formula	space group	method	result
trigonal Ba$_3$SeS$_2$	P$\bar{3}$m1, #164	r2SCAN+rVV10 shifted to the HSE06 gap	static index of refraction (electronic only) 2.13; high-frequency dielectric constant 4.54; RI at 589 nm 2.24; long-wavelength birefringence 0.002; optical birefringence at 589 nm 0.001; Abbe value 13
orthorhombic Y$_3$RuGa	Fmmm, #69	r2SCAN meta-GGA	ΔH$_f$ -0.46 eV/atom
Sr2Ir2Al	Immm	r2SCAN meta-GGA	Ir–Al nearest-neighbor distance 2.56 Å; Sr–Ir nearest-neighbor distance 3.12 Å
HgBeS2	P-4m2	r2SCAN meta-GGA	CBM effective mass 0.21 m₀